Y$_2$PdPt$_3$Ge$_4$ (space group #115); r2SCAN meta-GGA (remark: metallic, and in good metals electrons carry most of the heat); Pugh's ratio B/G 4.44; longitudinal sound velocity 4.20 km/s; v$_t$ 1.75 km/s; Debye sound velocity v$_D$ 1.98 km/s; Debye temperature (Θ$_D$) 223 K; minimum lattice thermal conductivity 0.61 W m-1 K-1
LaRu$_2$Sn$_2$ (space group #139); r2SCAN meta-GGA (remark: metallic, and in good metals electrons carry most of the heat); Pugh's ratio B/G 2.80; longitudinal sound velocity 4.35 km/s; v$_t$ 2.14 km/s; Debye sound velocity v$_D$ 2.40 km/s; Debye temperature (Θ$_D$) 254 K; minimum lattice thermal conductivity 0.61 W m-1 K-1
Ca$_2$Pt$_3$Ga (space group #166); r2SCAN meta-GGA (remark: metallic, and in good metals electrons carry most of the heat); Pugh's ratio B/G 2.40; longitudinal sound velocity 4.23 km/s; v$_t$ 2.19 km/s; Debye sound velocity v$_D$ 2.45 km/s; Debye temperature (Θ$_D$) 276 K; minimum lattice thermal conductivity 0.69 W m-1 K-1
Ca4BiAs2 (space group I-42d); r2SCAN+rVV10 (remark: metallic, and in good metals electrons carry most of the heat); Pugh's ratio B/G 2.47; longitudinal sound velocity 3.91 km/s; v$_t$ 2.01 km/s; Debye sound velocity v$_D$ 2.25 km/s; Debye temperature (Θ$_D$) 223 K; minimum lattice thermal conductivity 0.49 W m-1 K-1
Sc$_4$GePTe$_2$ (space group #10); r2SCAN meta-GGA (remark: metallic, and in good metals electrons carry most of the heat); Pugh's ratio B/G 1.51; longitudinal sound velocity 5.46 km/s; v$_t$ 3.24 km/s; Debye sound velocity v$_D$ 3.59 km/s; Debye temperature (Θ$_D$) 378 K; minimum lattice thermal conductivity 0.83 W m-1 K-1
SrInBi (space group #62); r2SCAN+rVV10 (remark: metallic, and in good metals electrons carry most of the heat); Pugh's ratio B/G 2.34; longitudinal sound velocity 2.70 km/s; v$_t$ 1.41 km/s; Debye sound velocity v$_D$ 1.58 km/s; Debye temperature (Θ$_D$) 144 K; minimum lattice thermal conductivity 0.29 W m-1 K-1
Y$_2$ScMg (space group #123); r2SCAN meta-GGA (remark: metallic, and in good metals electrons carry most of the heat); Pugh's ratio B/G 1.83; longitudinal sound velocity 4.57 km/s; v$_t$ 2.57 km/s; Debye sound velocity v$_D$ 2.86 km/s; Debye temperature (Θ$_D$) 279 K; minimum lattice thermal conductivity 0.58 W m-1 K-1
V$_2$Mo$_6$Cr (space group #164); r2SCAN meta-GGA (remark: metallic, and in good metals electrons carry most of the heat); Pugh's ratio B/G 2.37; longitudinal sound velocity 6.58 km/s; v$_t$ 3.42 km/s; Debye sound velocity v$_D$ 3.83 km/s; Debye temperature (Θ$_D$) 466 K; minimum lattice thermal conductivity 1.2 W m-1 K-1
CaSc$_5$Pt$_6$ (space group #65); r2SCAN meta-GGA (remark: metallic, and in good metals electrons carry most of the heat); Pugh's ratio B/G 3.32; longitudinal sound velocity 4.10 km/s; v$_t$ 1.90 km/s; Debye sound velocity v$_D$ 2.14 km/s; Debye temperature (Θ$_D$) 242 K; minimum lattice thermal conductivity 0.64 W m-1 K-1
Sr2Pd4InSn (space group P-3m1); r2SCAN meta-GGA (remark: metallic, and in good metals electrons carry most of the heat); Pugh's ratio B/G 2.07; longitudinal sound velocity 3.49 km/s; v$_t$ 1.89 km/s; Debye sound velocity v$_D$ 2.11 km/s; Debye temperature (Θ$_D$) 218 K; minimum lattice thermal conductivity 0.49 W m-1 K-1
SnP$_2$Se$_6$ (space group #146); r2SCAN+rVV10; Pugh's ratio B/G 1.42; longitudinal sound velocity 3.02 km/s; v$_t$ 1.82 km/s; Debye sound velocity v$_D$ 2.01 km/s; Debye temperature (Θ$_D$) 202 K; minimum lattice thermal conductivity 0.42 W m-1 K-1
EuSi$_6$ (space group #63); r2SCAN meta-GGA (remark: metallic, and in good metals electrons carry most of the heat); Pugh's ratio B/G 1.76; longitudinal sound velocity 6.05 km/s; v$_t$ 3.44 km/s; Debye sound velocity v$_D$ 3.82 km/s; Debye temperature (Θ$_D$) 428 K; minimum lattice thermal conductivity 1.0 W m-1 K-1
Y$_3$Bi$_2$Se (space group #164); r2SCAN+rVV10 (remark: metallic, and in good metals electrons carry most of the heat); Pugh's ratio B/G 1.63; longitudinal sound velocity 4.06 km/s; v$_t$ 2.36 km/s; Debye sound velocity v$_D$ 2.61 km/s; Debye temperature (Θ$_D$) 255 K; minimum lattice thermal conductivity 0.52 W m-1 K-1
Co4AuSe8 (space group F-43m); r2SCAN meta-GGA (remark: metallic, and in good metals electrons carry most of the heat); Pugh's ratio B/G 4.15; longitudinal sound velocity 3.73 km/s; v$_t$ 1.59 km/s; Debye sound velocity v$_D$ 1.80 km/s; Debye temperature (Θ$_D$) 199 K; minimum lattice thermal conductivity 0.53 W m-1 K-1
ErPdCu$_4$ (space group #216); r2SCAN meta-GGA (remark: metallic, and in good metals electrons carry most of the heat); Pugh's ratio B/G 2.90; longitudinal sound velocity 4.41 km/s; v$_t$ 2.14 km/s; Debye sound velocity v$_D$ 2.41 km/s; Debye temperature (Θ$_D$) 297 K; minimum lattice thermal conductivity 0.83 W m-1 K-1
InCrTe$_4$ (space group #12); r2SCAN+rVV10 (remark: metallic, and in good metals electrons carry most of the heat); Pugh's ratio B/G 3.51; longitudinal sound velocity 3.13 km/s; v$_t$ 1.42 km/s; Debye sound velocity v$_D$ 1.60 km/s; Debye temperature (Θ$_D$) 157 K; minimum lattice thermal conductivity 0.36 W m-1 K-1
inverse spinel magnesium orthotitanate (space group #74); r2SCAN meta-GGA; Pugh's ratio B/G 2.02; longitudinal sound velocity 8.65 km/s; v$_t$ 4.72 km/s; Debye sound velocity v$_D$ 5.26 km/s; Debye temperature (Θ$_D$) 711 K; minimum lattice thermal conductivity 2.1 W m-1 K-1 [experiment: Mg2TiO4 (spinel, Fd-3m): longitudinal speed of sound = 8.48 km/s (polycrystal), transverse speed of sound = 4.67 km/s (polycrystal)]
Sc$_4$MgIr$_5$ (space group #123); r2SCAN meta-GGA (remark: metallic, and in good metals electrons carry most of the heat); Pugh's ratio B/G 2.01; longitudinal sound velocity 4.94 km/s; v$_t$ 2.70 km/s; Debye sound velocity v$_D$ 3.01 km/s; Debye temperature (Θ$_D$) 355 K; minimum lattice thermal conductivity 0.90 W m-1 K-1
La$_8$Si$_5$Sb (space group #82); r2SCAN meta-GGA (remark: metallic, and in good metals electrons carry most of the heat); Pugh's ratio B/G 1.80; longitudinal sound velocity 4.09 km/s; v$_t$ 2.31 km/s; Debye sound velocity v$_D$ 2.57 km/s; Debye temperature (Θ$_D$) 247 K; minimum lattice thermal conductivity 0.51 W m-1 K-1
Ti$_3$Ni$_4$Sb$_4$ (space group #121); r2SCAN meta-GGA; Pugh's ratio B/G 1.82; longitudinal sound velocity 5.51 km/s; v$_t$ 3.10 km/s; Debye sound velocity v$_D$ 3.45 km/s; Debye temperature (Θ$_D$) 390 K; minimum lattice thermal conductivity 0.94 W m-1 K-1
Sc$_2$SiO$_4$(CO$_3$) (space group #2); r2SCAN meta-GGA; Pugh's ratio B/G 2.07; longitudinal sound velocity 8.32 km/s; v$_t$ 4.51 km/s; Debye sound velocity v$_D$ 5.04 km/s; Debye temperature (Θ$_D$) 694 K; minimum lattice thermal conductivity 2.1 W m-1 K-1
RbYS$_4$ (space group #125); r2SCAN meta-GGA; Pugh's ratio B/G 1.73; longitudinal sound velocity 4.83 km/s; v$_t$ 2.76 km/s; Debye sound velocity v$_D$ 3.07 km/s; Debye temperature (Θ$_D$) 315 K; minimum lattice thermal conductivity 0.68 W m-1 K-1
NaP$_4$N$_7$ (space group #15); r2SCAN meta-GGA; Pugh's ratio B/G 1.38; longitudinal sound velocity 8.59 km/s; v$_t$ 5.22 km/s; Debye sound velocity v$_D$ 5.76 km/s; Debye temperature (Θ$_D$) 772 K; minimum lattice thermal conductivity 2.1 W m-1 K-1
Ti6CoGe2 (space group P-62m); r2SCAN meta-GGA (remark: metallic, and in good metals electrons carry most of the heat); Pugh's ratio B/G 1.88; longitudinal sound velocity 6.40 km/s; v$_t$ 3.57 km/s; Debye sound velocity v$_D$ 3.97 km/s; Debye temperature (Θ$_D$) 473 K; minimum lattice thermal conductivity 1.2 W m-1 K-1
SrCu$_2$In$_2$ (space group #12); r2SCAN meta-GGA (remark: metallic, and in good metals electrons carry most of the heat); Pugh's ratio B/G 2.23; longitudinal sound velocity 3.56 km/s; v$_t$ 1.88 km/s; Debye sound velocity v$_D$ 2.11 km/s; Debye temperature (Θ$_D$) 222 K; minimum lattice thermal conductivity 0.51 W m-1 K-1
Ca$_2$OsH$_6$ (space group #225); r2SCAN meta-GGA; Pugh's ratio B/G 1.41; longitudinal sound velocity 5.02 km/s; v$_t$ 3.03 km/s; Debye sound velocity v$_D$ 3.35 km/s; Debye temperature (Θ$_D$) 457 K; minimum lattice thermal conductivity 1.3 W m-1 K-1
AgMg$_3$Se$_4$ (space group #221); r2SCAN meta-GGA (remark: metallic, and in good metals electrons carry most of the heat); Pugh's ratio B/G 1.73; longitudinal sound velocity 4.96 km/s; v$_t$ 2.83 km/s; Debye sound velocity v$_D$ 3.14 km/s; Debye temperature (Θ$_D$) 342 K; minimum lattice thermal conductivity 0.79 W m-1 K-1
BaPdBi (space group #194); r2SCAN+rVV10; Pugh's ratio B/G 2.84; longitudinal sound velocity 3.06 km/s; v$_t$ 1.50 km/s; Debye sound velocity v$_D$ 1.68 km/s; Debye temperature (Θ$_D$) 159 K; minimum lattice thermal conductivity 0.34 W m-1 K-1
Sr$_2$Pt$_2$Sb (space group #15); r2SCAN+rVV10 (remark: metallic, and in good metals electrons carry most of the heat); Pugh's ratio B/G 2.26; longitudinal sound velocity 3.60 km/s; v$_t$ 1.90 km/s; Debye sound velocity v$_D$ 2.12 km/s; Debye temperature (Θ$_D$) 218 K; minimum lattice thermal conductivity 0.49 W m-1 K-1
RhPdAuSn (space group Pmmm); r2SCAN meta-GGA (remark: metallic, and in good metals electrons carry most of the heat); Pugh's ratio B/G 3.06; longitudinal sound velocity 4.32 km/s; v$_t$ 2.06 km/s; Debye sound velocity v$_D$ 2.32 km/s; Debye temperature (Θ$_D$) 272 K; minimum lattice thermal conductivity 0.73 W m-1 K-1
Ir$_4$ZnAl$_3$ (space group #166); r2SCAN meta-GGA (remark: metallic, and in good metals electrons carry most of the heat); Pugh's ratio B/G 1.85; longitudinal sound velocity 5.49 km/s; v$_t$ 3.08 km/s; Debye sound velocity v$_D$ 3.43 km/s; Debye temperature (Θ$_D$) 430 K; minimum lattice thermal conductivity 1.1 W m-1 K-1
C2H9BKN (space group P21/c); r2SCAN+rVV10; Pugh's ratio B/G 2.14; longitudinal sound velocity 3.92 km/s; v$_t$ 2.10 km/s; Debye sound velocity v$_D$ 2.35 km/s; Debye temperature (Θ$_D$) 330 K; minimum lattice thermal conductivity 1.0 W m-1 K-1